Calculated properties

formula, space group, method, result
PdAuAl4, "P4/mmm, no. 123", r2SCAN, "abs. cross section per particle volume (small sphere in water, 400–700 nm) 32 μm²/μm³; abs. cross section per particle volume (small sphere in water, 700–1350 nm) 1.2 μm²/μm³"
LiAgC2, "P-6m2, no. 187", r2SCAN, second-order elastic constant C11 36.9 GPa; second-order elastic constant C12 21.1 GPa; second-order elastic constant C13 3.6 GPa; second-order elastic constant C33 412 GPa; second-order elastic constant C44 3.1 GPa
NaZnSbSe3, P21/m, r²SCAN+rVV10, absolute value of the nuclear quadrupole coupling constant of zinc 2.81 MHz; highest pure quadrupole resonance frequency of zinc 0.824 MHz; antimony electric field gradient (V_zz) -17.4 ×10²¹ V/m²; asymmetry parameter of the electric field gradient at Sb 0.14; absolute value of the nuclear quadrupole coupling constant of antimony 228 MHz; highest pure quadrupole resonance frequency of antimony 68.1 MHz
C20H28S4, "P-1, no. 2", r²SCAN+rVV10, electron effective mass 1.60 m0
ordered Ba0.5Sr0.5In, "P4/mmm, no. 123", r2SCAN, number of 5p electrons per barium atom in filled states 6.0; mean energy of the filled barium 5p states measured from the Fermi level -14.17 eV; number of 5s electrons per indium atom in filled states 1.6; mean energy of the filled indium 5s states measured from the Fermi level -5.07 eV; number of 5p electrons per indium atom in filled states 2.6; mean energy of the filled indium 5p states measured from the Fermi level -1.11 eV
Ba2Sr3Al9, "R-3m, no. 166", r2SCAN, "ω_p 2.93 eV; √⟨v_F²⟩ 4.05 ×10⁵ m/s; interconnect figure of merit ρλ 25.2 ×10⁻¹⁶ Ω m²; ω_p,min 1.58 eV; plasma frequency along the direction where it is highest 3.40 eV; ρλ along the most favorable axis 19.2 ×10⁻¹⁶ Ω m²"
SrRh2P2, "I4/mmm, no. 139", r2SCAN, density of electronic states at ε_F 0.56 per eV per atom
Cs3Rb2US6, "C2/m, no. 12", r²SCAN+rVV10, ρλ along the worst axis 366 ×10⁻¹⁶ Ω m²; spin polarization P of the electric current -100 %